Simulation summary

Sr2GeS3 in C2/c, on the lattice of Sr2SnS3 by PBEsol => hole mass (harmonic mean over directions) 1.268 m_e
CoZnC<sub>4</sub>N<sub>4</sub>Se<sub>4</sub> in I-4 by r2SCAN => hole mass (harmonic mean over directions) 1.626 m_e, largest spin moment on one atom 2.550 μB
Rb<sub>2</sub>TeO<sub>4</sub> in I4/mmm by LDA => hole mass (harmonic mean over directions) 2.085 m_e
KCsTeSe in P3m1, under uniaxial strain of +2.4% in the [11-20] direction, other dimensions fixed by WC => hole mass (harmonic mean over directions) 1.870 m_e
Cd2Zn3Se3Te2 in Cm by r2SCAN => hole mass (harmonic mean over directions) 0.261 m_e
inverse spinel TiMg<sub>2</sub>O<sub>4</sub> in Imma, (010) biaxial strain, ε = +3% by r2SCAN (remark: doubtful) => hole mass (harmonic mean over directions) 1.281 m_e
Ga2SeSTe in No. 9, +4.5% [010]/[001] shear strain by LAK (remark: doubtful) => hole mass (harmonic mean over directions) 0.610 m_e
AlO in P4<sub>1</sub>2<sub>1</sub>2, lattice parameters set to GaO values by PBEsol => hole mass (harmonic mean over directions) 2.074 m_e, shear modulus (Hill average) 40.33 GPa, Young's modulus (Hill average) 103.8 GPa, elastic constant C11 103.1 GPa, elastic constant C12 66.33 GPa